First-principles data

Hf$_{2}$RhZn in #225 was studied in DFT (PBEsol), where its compression modulus equals 156 GPa.